Computed values

rVV10 predicts that tetragonal AgPbSeBr [P4/nmm, No. 129] has an electronic DOS in a window of about ±0.2 eV centered on the Fermi energy of 0.219 states/eV per atom.

MS-B86bl gives triclinic C10H9BrN2O [P-1, No. 2] a directional harmonic mean hole mass ⟨1/mh*⟩⁻¹ of 4.964 m_e.

vdW-DF-C09 gives Na2AuCoO4 [Pm] (at 2 GPa) a calculated VBM–CBM gap of 0.50 eV.

DFT-r2SCAN predicts that rhombohedral Ge2Si9C5 [R3m, No. 160] has an atomic volume of 14.6 Å^3/atom.